Computed values

K2Cd2STeSe [Cm, No. 8]
functional: OFR2
remark: doubtful
hole mass (harmonic mean over directions): 0.558 m_e

PbCdSeTe [P1], neutral Pb-on-Se antisite (next to 1 Cd and 2 Pb), 36-atom cell, from the pure elements
functional: vdW-DF-C09
remark: doubtful: it includes the strain energy of another functional's geometry
formation energy: 1.67 eV

Na4GaI5 (sodium gallium iodide) [C2/m, No. 12], (100) face, film thickness 19.7 Å
functional: HSE06
calculated band gap: 3.59 eV

MgTiIrRh [F-43m], Fe substituting for Rh, 1 in 8
functional: HISS
remark: doubtful
density of states within about 0.4 eV of the Fermi level: 0.211 states/eV per atom